| Formula | Space group | Case | Theory | Vacuum work function [eV] |
|---|---|---|---|---|
| WPd4 | I4/m | (001) slab, 9.6 Å thick layer | DFT-HSE06 | 4.9 |
| RuPd5GeSi2 | Amm2 | (110) slab, 6.9 Å thick layer | DFT-PBEsol | 4.7 |
| Y2ZnIn | P4/mmm | (110) slab, 7.6 Å thick layer | EV93 | 3.3 |
| MgCo4Ga3 | R-3m | (11-20) surface, 10.1 Å film | DFT-PBEsol | 4.7 |
| PdPb2 | - | (100)-cut slab, thickness ≈ 14 Å, In substituted for the outermost Pb | DFT-HSE06 | 4.0 |
| ZrPd2Si2 | Cmc21 | (010) surface, 22.4 Å film | rev-vdW-DF2 | 4.5 |
| LaZnAl | Pnma | (110) slab, 7.9 Å thick layer | DFT-PBEsol | 3.2 |
| TaNb2Ge2 | P4/mbm | (100) slab, 10.2 Å thick layer | DFT-HSE06 | 4.3 |
| SrMgAl4 | P6/mmm | (10-10) slab, 8.0 Å thick layer | DFT-PBEsol | 4.4 |
| Sc3Pd2Al3Si | P-62m | (10-10) slab, 6.1 Å thick layer | DFT-HSE06 | 3.5 |
| Pt2Zn4AlSi | - | (11-20)-cut slab, thickness ≈ 10 Å, indices referred to the ordered cell, Ni substituted for the outermost Pt | DFT-r2SCAN | 4.7 |
| Ba2Cd | I4/mmm | (110) slab, 11.9 Å thick layer | r²SCAN+SOC | 2.5 |